Calculated properties

With r2SCAN+rVV10 on r2SCAN geometries, we obtain for one impact of a neutral 25 eV Ar atom on H-terminated Si(111) with 7.8 H per nm² replaced by Cl (incident along the surface normal, on a trajectory passing 1.72 Å from the Cl atom 2.1 Å above the top and 1.72 Å from the Si atom at the top, substrate at 0 K, at the moment of maximum force on the projectile) (remark: not checked against measurements; one trajectory, not a mean) a system potential energy measured from that of the unperturbed target and the free projectile of 5.38 eV.